Calculated properties

At the DFT (PBE) level, the (11-20) face of SnSi2 [P3m1] (6.2 Å film, hydrogen-capped) shows an electron affinity of 3.34 eV.